Calculations on InAlGa3P3As2 (space group Cm, no. 8) with r2SCAN yield a volume per atom of 22.3 Å³ per atom.
Calculations on Pt$_{3}$CuAl$_{2}$ (space group #123) with MACE-MPA-0 (machine-learned potential) yield a volume per atom of 14.3 Å³ per atom.